DFT results

Calculations on BeGaNS (space group P3m1) with DD-r2SCANH with spin-orbit coupling yield a theoretical electronic band gap of 2.11 eV.